Simulation summary

## Nb₃Mo₄ in R3m, no. 160
MS2 results
cell volume per atom: 16.5 A^3/atom